Calculated properties

formula, symmetry, expt., theory, remark, energy of formation [eV/atom]
Al₃Ga₂InAs₃P₃, P1, -, DFT (PBEsol), -, -0.38
merenskyite (PdTe₂), -, "formation enthalpy = -75.75 kJ/mol (298.15 K, solution calorimetry)", RPBE, doubtful: it includes the strain energy of another functional's geometry, -0.29
LiNaGe₂Si₂N₆, Cm, -, DFT (LDA), -, -1.11
WMoTaZrSi₈, P2, -, PET-OMAD-S (machine-learned potential), -, -0.50
Ga₄InSb₅, R3m, -, DFT (PBEsol), -, -0.09
Nb₂AsP, Imm2, -, PET-OMAD-S (machine-learned potential), -, -0.92
Ce2NAs, R-3m, -, DFT (PBEsol), -, -1.33
Nb₃Al₃N₈, Pm, -, SevenNet-l3i5 (machine-learned potential), -, -0.97